BaMg2MnSe4 [Cmcm] | r²SCAN+rVV10 | abs(CQ) for Mg 2.08 MHz | frequency of the uppermost Mg NQR line 0.615 MHz | Vzz(Mn) 0.176 ×10²¹ V/m² | manganese electric field gradient (EFG) asymmetry parameter 0.60 | abs(CQ) for Mn 1.41 MHz | frequency of the uppermost Mn NQR line 0.397 MHz
Li3VO4·8H2O [P1] | r²SCAN+rVV10 | stiffness matrix element C45 0.4 GPa | stiffness matrix element C46 0.2 GPa | stiffness matrix element C56 0.2 GPa
NiPt2F11 [Ibam] | r²SCAN+U+rVV10 | DOS(EF) 0.64 per eV per atom
MnTiS3 [R-3] | r2SCAN meta-GGA | spacing between the uppermost valence band and the next one of like spin 0.00 eV
BaMgPd2 [R-3m] | r2SCAN meta-GGA | average interband ε₂ between 800 and 2500 nm 20
ErPaN2Se [I4mm] | r2SCAN meta-GGA | electron effective mass mn* (density of states) 1.5 m0 | electron effective density of states (Nc) at 300 K 4.6e+19 per cm³ | CB1–CB2 separation 0.19 eV | mh* 0.69 m0 | hole density-of-states effective mass 1.7 m0 | Nv at 300 K 5.7e+19 per cm³
Rb2NaMn3F12 [P-1] | r²SCAN+U | magnetization M 0.67 μB/atom
Sc2SeS [R-3m] | r2SCAN meta-GGA | stiffness matrix element C11 158 GPa | stiffness matrix element C12 59.7 GPa | stiffness matrix element C13 66.8 GPa | stiffness matrix element C33 158 GPa | stiffness matrix element C44 72.7 GPa | stiffness matrix element C14 28.9 GPa
Zr4BiSb [I4mm] | r2SCAN meta-GGA | theoretical energy gap including spin-orbit interaction 0.00 eV
YTiF6 [Immm] | r²SCAN+U shifted to the HSE06 gap | refractive index in the long-wavelength limit 1.41 | ε∞ 1.99 | n at 589 nm 1.42 | optical birefringence (λ → ∞) 0.002 | Δn at 589 nm 0.002 | Abbe no. 57
BaAg5Al7 [Imm2] | r2SCAN meta-GGA | hyperbolic bandwidth 0.00 eV | average interband ε₂ between 800 and 2500 nm 46
KTlBeF6 [P21/m] | HSE06 hybrid DFT | theoretical E_gap 5.36 eV